First-principles data

## melt-quenched amorphous InGaZnO4 (quench rate 270 K/ps), O atom (bonded to 1 In, 1 Ga and 2 Zn; 3.18 Å from the defect) at an O vacancy holding two H (charge +2; as one H on metal and a hydroxyl; the missing O was bonded to 2 In and 2 Zn; nearest metals Zn at 1.7 Å, Zn at 1.9 Å, In at 2.9 Å, In at 3.4 Å and Ga at 3.5 Å)
DFT (r2SCAN) results
remark: such values missed their lab check; a learned potential made the glass; includes a lasting rearrangement of the glass
¹⁷O quadrupolar coupling constant C_Q: 2.19 MHz
ηQ: 0.32